Simulation summary

## trigonal C3 Ge9 Sn4 (space group P3m1, trigonal)
PET-OMAD-S (machine-learned potential) results
volume per atom: 20.8 Å³/atom

## Co3Ag3Sn2 (space group R3m)
MACE-MPA-0 (machine-learned potential) results
minimum optical phonon frequency ω$_{min}$ at the Γ point (imaginary modes negative): 28.46 cm-1

## tetragonal O6 Sn2 Ti1 Zr1 (space group P4mm, tetragonal)
DFT-HSE06 results
calculated minimum direct band gap: 3.289 eV

## rhombohedral Hf2 O8 Ti1 Zr1 (space group R3m, rhombohedral)
DFT-PBE results
remark: doubtful: it includes the strain energy of another functional's geometry
formation energy: -3.23 eV/atom

## Hf3Ru2CoAs3 (space group Amm2)
MACE-MPA-0 (machine-learned potential) results
minimum optical phonon frequency ω$_{min}$ at the Γ point (imaginary modes negative): 43.49 cm-1

## Sr2RuSnO6 (space group P4/mbm)
DFT-PBE results
remark: doubtful: it includes the strain energy of another functional's geometry
formation energy: -1.99 eV/atom

## bismuthinite (Bi$_{2}$S$_{3}$) (space group Pnma, orthorhombic), -1.2% biaxial strain in the (001) plane
r²SCAN+D3(BJ) results
calculated minimum direct band gap: 1.694 eV
measured: Bi2S3 (Pnma): smallest direct gap 1.7 eV (electrodeposited film)

## tetragonal Ba1 O6 Sr1 Zr2 (space group P4/mmm, tetragonal), at 4.5 GPa
TPSS results
m$_{e}$*: 0.49 m0

## orthorhombic Bi1 O4 V1 (space group Cmmm, orthorhombic)
DFT-PBE results
remark: doubtful: the gap is so narrow that the bands may be crossed or inverted
calculated bandgap: 0.05 eV

## hexagonal Au3 Pd1 (space group P$\bar{6}$m2, hexagonal)
EAM (force field) results
G$_{Hill}$: 32.27 GPa
Young's modulus (Voigt–Reuss–Hill average): 91.06 GPa
elastic stiffness constant C$_{11}$: 220.9 GPa
elastic stiffness constant C$_{12}$: 158.5 GPa
elastic stiffness constant C$_{13}$: 134.2 GPa
elastic stiffness constant C$_{33}$: 241.1 GPa

## ZnRh$_{2}$O$_{4}$ spinel
DFT (LDA) results
calculated bandgap: 0.80 eV
measured: band gap 2.2 eV (spinel, approximate value)

## In2Al5Sb7 (space group I-4m2)
SevenNet-l3i5 (machine-learned potential) results
formation energy: -0.15 eV/atom

## LaLuO3 (space group R-3c)
DFT-PBEsol results
volume per atom: 14.5 Å³/atom

## rhombohedral ordered Ta$_{0.25}$Nb$_{0.75}$N (space group R$\bar{3}$m, rhombohedral), at 8 GPa
SevenNet-l3i5 (machine-learned potential) results
volume per atom: 10.7 Å³/atom

## rhombohedral Al1 Ga1 In2 P4 (space group R3m, rhombohedral)
DFT (LDA) results
volume per atom: 22.6 Å³/atom

## tetragonal Fe1 Mn1 Ni6 (space group P4/mmm, tetragonal), +1.2% biaxial strain in the (110) plane
MEAM (force field) results
strain-induced change in total energy: 3.319 meV per atom
⟨σ$_{∥}$⟩ (tension positive): 3.879 GPa

## hexagonal Mg1 Te1 (space group P6$_{4}$22, hexagonal)
HSE06@PBE results
calculated bandgap: 2.40 eV
measured: Mg1 Te1 (phase not stated): band gap 3.5 eV (approximate)

## Ba2ZrTiO6 (space group Fm-3m)
rigid-ion Morse (force field) results
remark: doubtful
E − E(Pmm2): -17.12 meV per atom

## tetragonal Ga1 N2 Y1 (space group I4$_{1}$/amd, tetragonal)
DFT-PBE results
minimum optical phonon frequency ω$_{min}$ at the Γ point (imaginary modes negative): -236.4 cm-1

## tetragonal La1 Li3 (space group P4/mmm, tetragonal)
DFT-PBEsol results
volume per atom: 25.9 Å³/atom

## monoclinic Co1 Fe3 Pt4 (space group C2/m, monoclinic)
PET-OMat-S (machine-learned potential) results
minimum optical phonon frequency ω$_{min}$ at the Γ point (imaginary modes negative): 55.63 cm-1

## monoclinic Co1 Pt1 Si2 (space group Pm, monoclinic), at 6 GPa
PET-OMat-S (machine-learned potential) results
volume per atom: 13.1 Å³/atom

## rhombohedral Cu3 Ni1 (space group R$\bar{3}$m, rhombohedral)
DFT-PBEsol results
volume per atom: 11.0 Å³/atom

## tetragonal Ca2 O6 Pb1 Sn1 (space group I4/m, tetragonal), on the lattice of Ca2PbTiO6
DFT-PBEsol results
average nearest-neighbour interatomic distance: 2.093 Å
⟨d⟩ from the Sn site to its 6 NNs: 2.011 Å

## rhombohedral Bi3 In1 S3 Se3 (space group R3m, rhombohedral), +2% biaxial strain in the (001) plane
revPBE+D3(BJ) results
m$_{e}$*: 0.20 m0

## tetragonal Ba2 Nb1 O6 Ru1 (space group P4/mmm, tetragonal), +1% biaxial strain in the (001) plane
DFT-PBE results
unit-cell parameter a: 4.143 Å
c: 8.058 Å
density: 6.779 g/cm^3
average nearest-neighbour interatomic distance: 2.184 Å
shortest O–neighbor distance in the first coordination shell: 1.959 Å
d$_{max}$ from O to its first coordination shell: 2.071 Å

## cubic Co1 O6 Sc2 Zr1 (space group Fm$\bar{3}$m, cubic)
MACE-MPA-0 (machine-learned potential) results
volume per atom: 11.9 Å³/atom

## tetragonal O6 Sn1 Sr2 Zr1 (space group I4/m, tetragonal), +1.6% uniaxial strain along [001], other dimensions held
DFT-PBEsol results
strain-induced change in total energy: 3.208 meV per atom
longitudinal stress in uniaxial tension (+) or compression (−): 4.895 GPa

## trigonal Br2 Cl1 Li1 Na2 (space group P3m1, trigonal)
PET-MAD-S 1.6 (machine-learned potential) results
elastic stiffness constant C$_{44}$: 16.43 GPa
Poisson's ratio (Voigt–Reuss–Hill average): 0.291
polycrystalline longitudinal sound velocity: 3.744 km/s
shear sound speed (polycrystalline): 2.033 km/s
Debye temperature from elastic wave velocities: 237.7 K

## tetragonal Au3 Fe2 Ni3 (space group P$\bar{4}$m2, tetragonal)
DFT-PBE results
electronic density of states near the Fermi level (within about 0.2 eV): 1.069 states/eV per atom
spin polarization P close to the Fermi level: -75.06 %
maximum local spin moment: 3.129 Bohr magnetons

## orthorhombic Bi1 Cl2 N2 Sb1 (space group Cmmm, orthorhombic)
DFT-PBE results
volume per atom: 20.2 Å³/atom

## orthorhombic Mg1 O2 Sr1 (space group Pnma, orthorhombic)
MACE-MPA-0 (machine-learned potential) results
Debye temperature from elastic wave velocities: 463.6 K